First-principles data

With RPBE, we obtain for grain-boundary diffusion of In along the (10-12)[1-210] symmetric tilt boundary of hcp Ru (remark: the same calculation in r2SCAN missed its lab check) an activation energy Q for diffusion parallel to [1-210], incl. any defect formation of 3.35 eV, an activation energy Q for diffusion parallel to [10-1-1], incl. any defect formation of 4.00 eV, an activation energy difference relative to bulk diffusion, along the easiest direction of -1.08 eV and a Q_gb − Q_v + E_seg (minimum over directions, E_seg < 0 for segregation) of -1.75 eV.

With GGA-PBEsol, we obtain for H migration along the Σ9 (221)[1-10] symmetric tilt GB of bcc Mo (remark: the same calculation in r2SCAN missed its lab check) an activation energy Q for diffusion parallel to [1-10], incl. any defect formation of 0.54 eV, an activation energy Q for diffusion parallel to [11-4], incl. any defect formation of 0.77 eV, an activation energy difference relative to bulk diffusion, along the easiest direction of 0.38 eV and a Q_gb − Q_v + E_seg (minimum over directions, E_seg < 0 for segregation) of -0.55 eV.